DFT results

* Si(001) 2x1 (rest of the surface covered with Cl), reaction SiF4(g) → SiF3* + F* (dissociative adsorption) at the two atoms of one dimer (bare Si and bare Si), 2.36 nm² cell: HSE06-D3(BJ)//r2SCAN+rVV10 (remark: not checked against measurements) reactant Ead (negative for exothermic adsorption) -0.36 eV, ΔE_rxn (separated reactants → product) -1.81 eV
* amorphous AlOF, reaction Al(OCH3)* + F* + Si(CH3)3(OCH3)(g) → Al(OCH3)2* + SiF(CH3)3(g) at a top Al atom (originally bonded to 4 F and 2 O), in a rebuilt form of the surface, 1.39 nm² cell: r2SCAN+rVV10 (remark: not checked against measurements; one site of one small amorphous model) reaction energy of the ligand uptake step -0.38 eV
* Al3Zr (space group Pm-3m), randomly placed Zr vacancies, 5.8 per 100 lattice sites, or 23% of the Zr sites: PBEsol root mean square deviation (RMSD) of atomic positions from the lattice sites 0.08 angstrom, largest principal strain against the perfect crystal at equal volume (in any cell, uncertain by up to 2 points) 0.1 %
* amorphous SiCN:H dielectric whose H atomic fraction is 21% (represented by Si46N32C26H28), one Ne atom, at one cell's lowest site, centred 2.21 Å from the nearest atom of the undisturbed glass, closest contact Ne to H 2.22 Å, at rest: r2SCAN+rVV10 (remark: the glass is a bond-switching model) QTAIM charge of Ne -0.03 e, greatest distance moved by any atom of the glass 0.08 angstrom, distortion energy of the glass matrix 0.00 eV